1. MgPbSn4Se6 (P2/m): HISS atomic volume 26.8 Å^3/atom
2. TaNb7 (P4/mmm), on the lattice of TaW7: r2SCAN calculated band-gap energy 0.00 eV
3. ThOI2 (Cm): HSE06+D3(BJ) calculated band-gap energy 2.30 eV
4. SrAuAs (P-6m2): SevenNet-l3i5 (machine-learned potential) atomic volume 25.8 Å^3/atom
5. Ag2CdSiS2Se2 (Fmm2): SCAN hole effective mass m_h* harmonically averaged over directions 0.723 m₀
6. NaLuSb2O6 (R3), on the lattice of NaLuBi2O6: HISS calculated direct band gap 3.216 eV
7. TaNi3 (Pm-3m): LAK calculated band-gap energy 0.00 eV
8. In4As3Sb (R3m): HSE06 enthalpy of formation -0.31 eV atom⁻¹
9. MgRuGa (I4mm): HISS electronic density of states near the Fermi level (within about 0.2 eV) 0.254 states/eV per atom, ⟨v_F⟩ 7.416 10⁵ m/s, Voigt–Reuss–Hill shear modulus 69.63 GPa, modulus of elasticity (Hill average) 166.2 GPa, elastic stiffness coefficient c11 226.0 GPa, elastic stiffness coefficient c12 86.88 GPa
10. Al3AsSb2 (P3m1): r2SCAN (remark: without LO-TO splitting) ω_max(Γ) 361 cm-1
11. VMnIrNi (Pmmm), +1% uniaxial strain along [100]: PBEsol+SOC (remark: doubtful) electronic density of states near the Fermi level (within about 0.2 eV) 0.968 states/eV per atom, highest spin moment of any atom 2.506 μB, maximum on-site orbital magnetic moment (absolute value) 0.032 μB
12. TiIn (Pnma): PBEsol calculated band-gap energy 0.00 eV
13. W4S5Se3 (P3m1), at 0.5 GPa: GFN1-xTB (tight binding) (remark: doubtful: it relaxed to a cell whose proportions differ from the given one's by over 8%) lowest optical phonon frequency at Γ (imaginary shown as negative) 17.29 cm-1
14. CaYAuAg (F-43m): TPSS atomic volume 23.4 Å^3/atom
15. Al3As2Sb (P3m1), +2% biaxial strain in the (0001) plane: r2SCAN ε_⊥ (normal to the (0001) plane) -0.943 %
16. BeHg2ZnTe4 (Pmm2): r2SCAN+rVV10+SOC CBM effective mass 0.07 m₀
17. Li2O (Fm-3m), +2.25% shear strain between [001] and [110]: r2SCAN strain-induced change in total energy 0.801 meV per atom, σ_shear 1.430 GPa
18. Cs5K3S2Se2 (Cm), -2.4% uniaxial strain along [100]: r2SCAN (remark: without LO-TO splitting) ω_max(Γ) 174 cm-1
19. ZrV5Au2 (P-4m2): PET-OMat-S (machine-learned potential) atomic volume 15.6 Å^3/atom
20. CdHg2Zn3Te6 (Pmm2): r2SCAN lowest optical phonon frequency at Γ (imaginary shown as negative) 19.31 cm-1, κ_l,avg (300 K) 1.477 W/(m K), Tr(κ_L)/3 at room temperature with zero isotopic mass variance 1.495 W/(m K)
21. Ba6In2ON (Fm-3m): r2SCAN atomic volume 34.1 Å^3/atom
22. Heusler LuPd2Sn, +0.75% shear strain between [001] and [110]: HSE06 (remark: without LO-TO splitting) ω_max(Γ) 136 cm-1
23. Tl2PdCl3Br (Amm2), +1.6% uniaxial strain along [001]: WC calculated direct band gap 1.325 eV
24. Sr5Te4Se (C2/m): r2SCAN atomic volume 36.3 Å^3/atom
25. rhombohedral Ni3S2: HSE03 electronic density of states near the Fermi level (within about 0.2 eV) 0.340 states/eV per atom
26. Cu4As (I4/m), +2.4% uniaxial strain along [110], other dimensions held: SOGGA11 electronic density of states near the Fermi level (within about 0.2 eV) 0.337 states/eV per atom, strain-induced change in total energy 2.581 meV per atom, uniaxial stress σ (positive in tension) 3.614 GPa
27. Mg2Ni4AsP3 (Amm2): PET-OMat-S (machine-learned potential) Voigt–Reuss–Hill shear modulus 28.33 GPa, modulus of elasticity (Hill average) 78.89 GPa, highest Gamma-point phonon wavenumber of the calculated cell 474.3 cm-1, Poisson's ratio ν_H in the Hill approximation 0.392, longitudinal sound velocity v_l (polycrystalline) 5.462 km/s, transverse wave speed c_T in a polycrystalline solid 2.301 km/s
28. NiPtCuAl (Pmmm), on the lattice of AgPtCuAl: LDA (VWN) net magnetization 0.00 μB per atom
29. CsK2LiCl4 (Cmmm): rev-vdW-DF2 atomic volume 29.4 Å^3/atom
30. Mg2La2Ag3AuIn2 (C2): r2SCAN+SOC enthalpy of formation -0.44 eV atom⁻¹
31. MgZnGa (P6_3/mmc): AM05 calculated band-gap energy 0.00 eV
32. BaNiBiO6 (P312), on the lattice of BaPtBiO6: r2SCAN net magnetization 0.11 μB per atom